{"formula": "Pd3NiS4", "sg": "P42/m", "case": "neutral Ni vacancy, 32-atom cell", "xc": "M11", "largest on-site spin moment [μ_B]": 0.000}
{"formula": "Ba2 O6 Sr1 Ta1", "sg": "C2/m", "xc": "r²SCAN", "DOS within ~0.2 eV of E_F [states/eV per atom]": 1.056}
{"formula": "Rh1 Ta2", "sg": "I4/mcm", "xc": "r²SCAN", "formation energy per atom [eV atom⁻¹]": -0.32}
{"formula": "Sn1 Te8 Ti4", "sg": "R3̄m", "case": "selenium replacing tellurium (4-fold site), 1-in-16 replacement", "xc": "rVV10", "remark": "doubtful: it includes the strain energy of another functional's geometry", "ΔE_sub [eV]": -0.74}
{"formula": "Fe2 Nb3 V3", "sg": "Fmmm", "xc": "GGA-PBEsol", "average nearest-neighbor distance around V (CN = 8) [angstrom]": 2.619}
{"formula": "Sc2Ti2BiSb", "sg": "I4mm", "case": "neutral Sc-on-Bi antisite, 30-atom cell, from the pure elements", "xc": "MACE-MPA-0 (machine-learned potential)", "formation energy E_f [eV]": 2.70}
{"formula": "Cs3RbPd2H8", "sg": "P-4", "xc": "HSE06", "remark": "doubtful: it includes the strain energy of another functional's geometry", "mixing energy relative to Cs₂PdH₄ and Rb₂PdH₄ in the P42/mnm structure [meV atom⁻¹]": 1.948}
{"formula": "inverse Heusler Mn₂CoAl", "xc": "GGA-PBEsol", "remark": "doubtful", "volume [Å^3/atom]": 11.2}
{"formula": "Ir1 Zr1(001) slab", "sg": "Cmcm", "case": "8.6 Å thick film", "xc": "HISS", "calculated band gap [eV]": 0.00}
{"formula": "Ag1 Sn3 Zr5", "sg": "P6₃/mcm", "xc": "r²SCAN", "DOS within ~0.4 eV of E_F [states/eV per atom]": 0.679}
{"formula": "Zr2Ta2WC5", "sg": "Cm", "case": "neutral Zr vacancy (site 1 of 2), 30-atom cell", "xc": "r²SCAN", "average outward breathing displacement of the defect's nearest neighbours [angstrom]": 0.063, "maximum atomic displacement in the host lattice [angstrom]": 0.227}
{"formula": "Hg1 P2(001) slab", "sg": "P4₃2₁2", "case": "9.8 Å thick film", "xc": "HISS", "ionisation energy [eV]": 5.31}
{"formula": "Ge1 Mn1 Sc1(001) slab", "sg": "I4/mmm", "case": "13.4 Å thick film", "xc": "GGA-PBEsol", "DOS within ~0.2 eV of E_F [states/eV per atom]": 0.788, "spin polarization near the Fermi level [%]": -41.51, "largest on-site spin moment [μ_B]": 1.782}
{"formula": "Be3 Cd2 Se7 Zn2", "sg": "Cm", "case": "tellurium replacing selenium (site 2 of 7), 1-in-21 replacement", "xc": "SevenNet-0 (machine-learned potential)", "ΔE_sub [eV]": 0.46}
{"formula": "Al6 Co1 Rh2 Ru3(001) slab", "sg": "Immm", "case": "18.8 Å thick film", "xc": "r²SCAN", "DOS within ~0.2 eV of E_F [states/eV per atom]": 0.334}
{"formula": "AuTlS2", "sg": "P4/mbm", "case": "(100) surface, 14.8 Å film", "xc": "r2SCAN+SOC", "ionisation energy [eV]": 5.28}